Simulation summary

mBEEF run on cubic VW3 (Fm-3m, #225) finished: near-Fermi-level density of states (DOS, window half-width ≈ 0.2 eV) = 0.416 states/eV per atom, average Fermi velocity = 7.247 10⁵ m/s
PBEsol run on CeNi2Si2 (I4/mmm), (100) surface, 8.0 Å film finished: near-Fermi-level density of states (DOS, window half-width ≈ 0.2 eV) = 1.611 states/eV per atom, near-EF spin polarization = 39.49 %, largest atomic spin magnetic moment = 0.713 Bohr magnetons
PBEsol run on (101)-oriented tetragonal Nb4WSi3 surface (I4/mcm, #140), slab thickness = 9.0 Å finished: near-Fermi-level density of states (DOS, window half-width ≈ 0.2 eV) = 0.552 states/eV per atom
r2SCAN run on (100)-oriented tetragonal Ru2CoAl3 surface (P4/nmm, #129), slab thickness = 6.2 Å finished: near-Fermi-level density of states (DOS, window half-width ≈ 0.2 eV) = 0.708 states/eV per atom, near-EF spin polarization = -34.16 %, largest atomic spin magnetic moment = 1.262 Bohr magnetons
HSE12s run on (001)-oriented cubic ReAl12 surface (Im-3, #204), slab thickness = 7.5 Å (remark: doubtful) finished: near-Fermi-level density of states (DOS, window half-width ≈ 0.2 eV) = 0.264 states/eV per atom
GAM run on (0001)-oriented rhombohedral Ti3Nb2Al2 surface (R-3m, #166), slab thickness = 13.3 Å finished: near-Fermi-level density of states (DOS, window half-width ≈ 0.2 eV) = 1.232 states/eV per atom
LDA run on NbNi2Si2 (I4/mmm) finished: near-Fermi-level density of states (DOS, window half-width ≈ 0.2 eV) = 0.573 states/eV per atom
vdW-DF3-opt2 run on trigonal Nb2W3Mo4 (P-3m1, #164) finished: near-Fermi-level density of states (DOS, window half-width ≈ 0.2 eV) = 0.506 states/eV per atom